{"compound": "InGaZnO4 quenched into the amorphous state at 3 K ps⁻¹", "system": "O atom (bonded to 1 In, 1 Ga and 2 Zn; 2.45 Å from the defect) at interstitial H (charge +1; as a hydroxyl; nearest metals In at 2.6 Å, In at 2.6 Å, In at 2.6 Å, Zn at 2.7 Å and Zn at 3.0 Å)", "method": "DFT (r2SCAN)", "remark": "not checked against measurements; a learned potential made the glass; without the cell's charged background, about 0.2 eV higher per unit of positive charge; with the core hole its sign may differ", "ΔE_B(O 1s, initial state) with respect to the pristine-film O average [eV]": -0.09, "initial-state O 1s core-level binding energy shift relative to the same atom in the defect-free structure [eV]": 0.02}
{"compound": "amorphous Ga-Zn oxide (Ga:Zn = 5:1)", "system": "O atom (bonded to 3 Ga; 3.38 Å from the defect) at interstitial H (charge -1; as a hydroxyl; nearest metals Zn at 2.5 Å, Ga at 2.5 Å, Zn at 2.6 Å, Ga at 2.8 Å and Ga at 3.0 Å)", "method": "DFT (r2SCAN)", "remark": "not checked against measurements; a learned potential made the glass; metals trap two of the electrons; without the cell's charged background, about 0.2 eV higher per unit of positive charge; with the core hole its sign may differ", "ΔE_B(O 1s, initial state) with respect to the pristine-film O average [eV]": -0.48, "initial-state O 1s core-level binding energy shift relative to the same atom in the defect-free structure [eV]": -0.49}
{"compound": "amorphous gallium zinc oxide with an atomic Ga:Zn ratio of 1:1", "system": "O atom (bonded to 2 Ga and 1 Zn; 2.68 Å from the defect) at interstitial H (charge -1; as H on metal; nearest metals Ga at 1.6 Å, Zn at 1.7 Å, Zn at 2.7 Å, Ga at 2.7 Å and Ga at 3.2 Å)", "method": "DFT (r2SCAN)", "remark": "not checked against measurements; a learned potential made the glass; usually not the lowest form at this charge; includes a lasting rearrangement of the glass; without the cell's charged background, about 0.2 eV higher per unit of positive charge; with the core hole its sign may differ", "ΔE_B(O 1s, initial state) with respect to the pristine-film O average [eV]": 0.22, "initial-state O 1s core-level binding energy shift relative to the same atom in the defect-free structure [eV]": 0.25}
{"compound": "non-crystalline Ga2O3", "system": "O atom (bonded to 3 Ga; 2.60 Å from the defect) at an O vacancy with one H 2.1 Å away (charge -1; as H on metal; the missing O was bonded to 3 Ga; the metals nearest to the vacant site are Ga at 1.4 Å, Ga at 1.6 Å, Ga at 2.2 Å, Ga at 3.2 Å and Ga at 3.6 Å)", "method": "DFT (r2SCAN)", "remark": "not checked against measurements; a learned potential made the glass; metals trap two of the electrons; without the cell's charged background, about 0.2 eV higher per unit of positive charge; with the core hole its sign may differ", "ΔE_B(O 1s, initial state) with respect to the pristine-film O average [eV]": 0.34, "initial-state O 1s core-level binding energy shift relative to the same atom in the defect-free structure [eV]": -0.12}
{"compound": "amorphous In-Ga-Zn oxide (In:Ga:Zn = 2:3:1)", "system": "O atom (bonded to 3 In and 1 Zn; 3.58 Å from the defect) at an O vacancy holding one H (charge -1; as H on metal; the missing O was bonded to 1 In, 1 Ga and 1 Zn; nearest metals In at 1.8 Å, Zn at 2.1 Å, Ga at 2.3 Å, In at 3.2 Å and In at 3.3 Å)", "method": "DFT (r2SCAN)", "remark": "not checked against measurements; a learned potential made the glass; it may ionize in a larger cell; metals trap two of the electrons, and in HSE06 such forms are almost never as stable as charge +1; includes a lasting rearrangement of the glass; without the cell's charged background, about 0.2 eV higher per unit of positive charge; with the core hole its sign may differ", "ΔE_B(O 1s, initial state) with respect to the pristine-film O average [eV]": 0.08, "initial-state O 1s core-level binding energy shift relative to the same atom in the defect-free structure [eV]": -0.41}
{"compound": "amorphous InGaZnO_x (In/Ga/Zn molar ratio 1/3/6)", "system": "O atom (bonded to 2 Ga and 1 Zn; 2.65 Å from the defect) at an O vacancy holding two H (charge 0; as two H on metals; the missing O was bonded to 2 Ga and 1 Zn; nearest metals Ga at 1.8 Å, Ga at 1.9 Å, Zn at 2.5 Å, Ga at 2.6 Å and Zn at 3.2 Å)", "method": "DFT (r2SCAN)", "remark": "not checked against measurements; a learned potential made the glass; with the core hole its sign may differ", "ΔE_B(O 1s, initial state) with respect to the pristine-film O average [eV]": 0.64, "initial-state O 1s core-level binding energy shift relative to the same atom in the defect-free structure [eV]": 0.25}
{"compound": "amorphous InGaZnO_x (In/Ga/Zn molar ratio 1/1/2)", "system": "O atom (bonded to 1 In, 1 Ga and 1 Zn; 3.45 Å from the defect) at interstitial H (charge -1; as a hydroxyl; nearest metals Ga at 2.3 Å, Zn at 2.5 Å, Ga at 2.5 Å, Ga at 2.8 Å and Zn at 3.0 Å)", "method": "DFT (r2SCAN)", "remark": "not checked against measurements; a learned potential made the glass; metals trap two of the electrons, and in HSE06 such forms are almost never as stable as charge +1; includes a lasting rearrangement of the glass; without the cell's charged background, about 0.2 eV higher per unit of positive charge; with the core hole its sign may differ", "ΔE_B(O 1s, initial state) with respect to the pristine-film O average [eV]": 0.00, "initial-state O 1s core-level binding energy shift relative to the same atom in the defect-free structure [eV]": -0.09}
{"compound": "amorphous InGaZnO_x (In/Ga/Zn molar ratio 5/1/3)", "system": "O atom (bonded to 3 In and 1 Zn; 3.06 Å from the defect) at an O vacancy (charge +2; the missing O was bonded to 2 In and 1 Ga; nearest metals In at 1.4 Å, In at 2.5 Å, Zn at 2.9 Å, Ga at 3.0 Å and Zn at 3.3 Å)", "method": "DFT (r2SCAN)", "remark": "not checked against measurements; a learned potential made the glass; includes a lasting rearrangement of the glass; without the cell's charged background, about 0.2 eV higher per unit of positive charge; with the core hole its sign may differ", "ΔE_B(O 1s, initial state) with respect to the pristine-film O average [eV]": -0.17, "initial-state O 1s core-level binding energy shift relative to the same atom in the defect-free structure [eV]": -0.42}
{"compound": "amorphous indium zinc oxide with an atomic In:Zn ratio of 1:2", "system": "O atom (bonded to 1 In and 3 Zn; 3.83 Å from the defect) at an O vacancy holding one H (charge +1; as H on metal; the missing O was bonded to 4 Zn; nearest metals Zn at 1.8 Å, Zn at 1.8 Å, Zn at 2.0 Å, Zn at 2.4 Å and Zn at 3.1 Å)", "method": "DFT (r2SCAN)", "remark": "not checked against measurements; a learned potential made the glass; without the cell's charged background, about 0.2 eV higher per unit of positive charge; with the core hole its sign may differ", "ΔE_B(O 1s, initial state) with respect to the pristine-film O average [eV]": 0.16, "initial-state O 1s core-level binding energy shift relative to the same atom in the defect-free structure [eV]": 0.28}
{"compound": "amorphous indium zinc oxide with an atomic In:Zn ratio of 1:1", "system": "O atom (bonded to 2 In and 2 Zn; 3.00 Å from the defect) at an O vacancy with one H 2.3 Å away (charge -1; as H on metal; the missing O was bonded to 1 In and 3 Zn; the metals nearest to the vacant site are In at 1.9 Å, Zn at 2.0 Å, Zn at 2.2 Å, Zn at 2.2 Å and In at 3.0 Å)", "method": "DFT (r2SCAN)", "remark": "not checked against measurements; a learned potential made the glass; it may ionize in a larger cell; metals trap two of the electrons, and in HSE06 such forms are almost never as stable as charge +1; without the cell's charged background, about 0.2 eV higher per unit of positive charge; with the core hole its sign may differ", "ΔE_B(O 1s, initial state) with respect to the pristine-film O average [eV]": -0.24, "initial-state O 1s core-level binding energy shift relative to the same atom in the defect-free structure [eV]": -0.03}
{"compound": "amorphous In-Ga-Zn oxide (In:Ga:Zn = 1:1:4)", "system": "O atom (bonded to 1 In, 1 Ga and 1 Zn; to 1 In, 1 Ga and 2 Zn without the defect; 3.20 Å from the defect) at interstitial H (charge -1; as a hydroxyl; nearest metals Zn at 2.3 Å, Zn at 2.5 Å, Zn at 2.5 Å, Zn at 2.6 Å and Ga at 2.9 Å)", "method": "DFT (r2SCAN)", "remark": "not checked against measurements; a learned potential made the glass; it may ionize in a larger cell; metals trap two of the electrons, and in HSE06 such forms are almost never as stable as charge +1; includes a lasting rearrangement of the glass; without the cell's charged background, about 0.2 eV higher per unit of positive charge; with the core hole its sign may differ", "ΔE_B(O 1s, initial state) with respect to the pristine-film O average [eV]": -0.24, "initial-state O 1s core-level binding energy shift relative to the same atom in the defect-free structure [eV]": -0.62}
{"compound": "amorphous Ga-Zn oxide (Ga:Zn = 2:1)", "system": "O atom (bonded to 1 Ga and 2 Zn; 2.91 Å from the defect) at an O vacancy (charge 0; the missing O was bonded to 2 Ga and 1 Zn; nearest metals Ga at 1.6 Å, Zn at 1.8 Å, Ga at 2.3 Å, Ga at 2.5 Å and Zn at 3.4 Å)", "method": "DFT (r2SCAN)", "remark": "not checked against measurements; a learned potential made the glass; with the core hole its sign may differ", "ΔE_B(O 1s, initial state) with respect to the pristine-film O average [eV]": -0.92, "initial-state O 1s core-level binding energy shift relative to the same atom in the defect-free structure [eV]": -0.04}